DFT results

PET-OMat-S (machine-learned potential) gives ordered AgGe0.5Si0.5S2 (#42) an average volume per atom of 22 A^3/atom.

rVV10 predicts that ordered V2Se0.25S0.75 (#107) has an average volume per atom of 15 A^3/atom.

SCAN+rVV10 predicts that Ba4BiTe2Br (#139) has an average volume per atom of 43 A^3/atom.

r²SCAN predicts that MgYScAl (F-43m) has an average volume per atom of 23 A^3/atom.

r²SCAN predicts that LaFeNiSi2 (#119) has an average volume per atom of 16 A^3/atom.

r²SCAN+SOC gives Ti4Zn (#139) an average volume per atom of 17 A^3/atom.

GGA-PBEsol predicts that ordered Ga0.5Al0.5As0.25Sb0.75 (#156) (under biaxial strain of +2% in the (11-20) plane) has an average volume per atom of 28 A^3/atom.

r²SCAN+rVV10+SOC predicts that Rb2LuBiS4 (P2/m) (at 4 GPa) has an average volume per atom of 25 A^3/atom.